crystal; symmetry; system; method; remark; result
In₅PAs₄(100) slab; Imm2; thickness t = 6.4 Å; HSE06; -; conduction band minimum below the vacuum level 4.30 eV
Nb8In; I4/mmm; (110) surface, 13.9 Å film; r²SCAN; -; DOS within ~0.2 eV of E_F 1.083 states/eV per atom
Bi₃Ag₄Ba₂Sb; P4̄m2; neutral Ag vacancy defect (VAg) (site 3 of 3), simulation box of 30 atoms; PBEsol; -; DOS within ~0.4 eV of E_F 0.396 states/eV per atom
GaCsP(100) slab; Immm; thickness t = 7.7 Å; PBEsol; -; surface energy 0.72 J/m^2
FeLiN(100) slab; Pmn2₁; thickness t = 4.3 Å; N12; -; net spin moment 0.43 μB per atom
Mo₄WNb(100) slab; Cmm2; thickness t = 9.5 Å; PBEsol; -; surface energy 3.62 J/m^2
NiRu₂Y₃(110) slab; P4/mmm; thickness t = 9.5 Å; LDA; doubtful: it includes the strain energy of another functional's geometry; surface energy 1.73 J/m^2
CdYb₂S₄; I4₁/amd; neutral Cd-on-S antisite defect (CdS), simulation box of 28 atoms; SCAN+rVV10; doubtful: a label or description may not fit the structure that was computed; DOS within ~0.4 eV of E_F 0.276 states/eV per atom
Sn₂Si₃C₄Ge(010) slab; Imm2; thickness t = 3.4 Å; r²SCAN; doubtful; DOS within ~0.2 eV of E_F 0.183 states/eV per atom
Ra2ZnTeO6; Fm-3m; -; r²SCAN; -; unit cell dimension a 8.281 Å
Ga2PSb; P3m1; (11-20) surface, 10.2 Å film; LDA; doubtful: it includes the strain energy of another functional's geometry; surface energy 0.55 J/m^2
BaPt₂GeBi(010) slab; P2₁/m; thickness t = 7.0 Å; HSE06; -; DOS within ~0.2 eV of E_F 0.444 states/eV per atom